Computed values

GeSiS2Se2 (C2), C2 order with 67% unlike pairs by DFT (LDA) => volume per atom 23.1 Å³/atom